Calculated properties

trigonal ordered Zn0.5Hg0.5Te (space group P3m1) | LDA | volume 30.5 A^3/atom
D022 TaAl3 (space group I4/mmm) | PBE | volumetric mass density 6.803 g/cm3 | average nearest-neighbour interatomic distance 2.731 angstrom | a-axis length 3.862 angstrom | unit-cell edge length c 8.573 angstrom | average distance from the Ta site to its 12 nearest neighbors 2.833 angstrom [measured: density = 7.02 g/cm³ (given as specific gravity), a = 3.851, c = 8.558 Å (D0_22)]
monoclinic ordered W0.5Mo0.5O3 (space group P2_1), ε_[010] = +3%, uniaxial | PBEsol | a-axis length 3.874 angstrom | unit cell dimension b 7.817 angstrom | unit-cell edge length c 7.399 angstrom | volumetric mass density 5.570 g/cm3 | average nearest-neighbour interatomic distance 1.788 angstrom
NbTe2, sheet | LDA | average nearest-neighbour interatomic distance 2.773 angstrom | thickness excluding van der Waals radii 3.688 angstrom | a-axis length 3.586 angstrom | average distance from the Nb site to its 6 nearest neighbors 2.773 angstrom
hexagonal close-packed Pd | PBE | wavenumber of the lowest-lying optical phonon at the Brillouin zone centre (negative if imaginary) 70.76 cm^-1
wurtzite GaN (space group P63mc), +3% biaxial strain in the (11-20) plane | PBE | wavenumber of the lowest-lying optical phonon at the Brillouin zone centre (negative if imaginary) 134.5 cm^-1
MgZnSi2O6 (space group Cm), on the lattice of MgZnGe2O6 | PBEsol | calculated direct band gap 3.061 eV
Zr2VRu3Si3 (space group Amm2), +3% uniaxial strain along [001] | PBEsol | density of states within about 0.2 eV of the Fermi energy 0.710 states/eV per atom | total energy per atom referenced to zero strain 9.705 meV atom⁻¹ | longitudinal stress in uniaxial tension (+) or compression (−) 6.608 GPa